First-principles data

compound & symmetry & case & theory & remark & result \\
\hline
SnP4F2 & Pm & - & r²SCAN+rVV10 & without LO-TO splitting & highest zone-center phonon frequency 468 cm-1 \\
Rb$_2$KTaSe$_4$ & #15 & - & r²SCAN & - & volume 38.6 Å³/atom \\
Ba$_2$AlMoO$_6$ & #139 & - & r²SCAN+U & - & largest atomic moment 0.52 μB; magnetisation 0.00 T; lead of parallel spins over the best other order -17 meV per magnetic atom \\
yttrium oxide bromide & #129 & gap: HSE06 & the Bethe-Salpeter equation (on r²SCAN's bands) & - & binding energy of the lowest singlet exciton by the Bethe-Salpeter equation 0.417 eV; height of the first bright exciton above the lowest singlet 200 meV; total oscillator strength of the first bright exciton 1.21 per nm³; best-polarised oscillator strength of the first bright exciton 1.8 per nm³; height of the lowest singlet exciton above the lowest triplet 86.6 meV \\
CrCoAs & #189 & - & r²SCAN & - & volume 13.3 Å³/atom \\
CsBiCoO4 & P21 & - & a learned potential, on a structure that the potential relaxed and DFT didn't & - & volume by a learned potential, on a structure that it relaxed and DFT didn't 17.48 Å³ per atom; formation energy by a learned potential, on a structure that it relaxed and DFT didn't -1.189 eV per atom; energy above rivals by a learned potential, on a structure that it relaxed and DFT didn't 160 meV per atom \\
DyAuSi & P63mc & - & r²SCAN & - & formation energy -0.91 eV/atom \\
K2MnBr5 & P4/mmm & - & r²SCAN+U & - & net magnetic moment 0.50 μB/atom \\
molybdenum dinitride & #194 & - & PBE & - & density 7.18 g/cm³; energy above competing phases 21 meV/atom; cohesive energy 5.92 eV/atom \\
magnesium molybdenum boride MgMoB4 & P6/mmm & - & r²SCAN & - & volume 9.1 Å³/atom \\
Gd2W3O12 & C2/c & - & r²SCAN+U & - & volume 13.9 Å³/atom \\
bismuth platinate pyrochlore & - & - & HSE06 & - & calculated band gap 2.10 eV \\
FePt(CN)$_2$ & #166 & - & r²SCAN & - & volume 11.5 Å³/atom \\
Rb5GdS4 & Pmmn & - & PBE & - & largest atomic moment 6.90 μB; magnetisation 0.20 T; lead of parallel spins over the best other order 0.0 meV per magnetic atom \\
Be(NH$_2$)Br & #20 & - & r²SCAN+rVV10 & - & volume 12.6 Å³/atom \\
Ca$_2$Mg$_2$As$_2$O & #139 & - & r²SCAN+rVV10 & - & volume 18.8 Å³/atom \\